First-principles data

Task: estimate the r2SCAN meta-GGA result for a Ca atom occupying an In lattice site in D019 Ti3In [P63/mmc, hexagonal] (1/6 substitution).
Answer: substitution energy 3.3 eV

Q: What does r2SCAN meta-GGA give for Rb substituting for Cs in CsAgCl3 [I4/mmm] (1 in 6)?
A: The substitution energy is 0.2 eV.

Task: estimate the DFT (PBEsol) result for Al substituting for Sn in Pd9Sn2Bi [P4/mmm] (1 in 4).
Answer: substitution energy -0.5 eV

Q: What does AM05 give for a Sb atom occupying a P lattice site in orthorhombic CsPO2H2 [Pnma, orthorhombic] (1/8 substitution) (remark: doubtful: it includes the strain energy of another functional's geometry)?
A: The substitution energy is 4.2 eV.

Task: estimate the DFT (PBEsol) result for S substituting for F in SrY2F8 [P4/mmm] (1 in 24).
Answer: substitution energy 5.9 eV

Q: What does DFT-LDA give for a Sb atom occupying a Se lattice site (site 3 of 5) in monoclinic ordered Cd0.6Hg0.4Se [Cm, monoclinic] (1/15 substitution) (remark: doubtful: it includes the strain energy of another functional's geometry)?
A: The substitution energy is 2.1 eV.

Task: estimate the BEEF-vdW result for a Bi atom occupying a Sn lattice site in monoclinic Sn2ZrF8 [C2/m, monoclinic] (1/6 substitution) (remark: doubtful: it includes the strain energy of another functional's geometry).
Answer: substitution energy 1.7 eV

Q: What does r2SCAN meta-GGA give for a vanadium atom occupying a S lattice site in γ-calcium sulfate [P6422, hexagonal] (1/6 substitution)?
A: The substitution energy is -0.3 eV.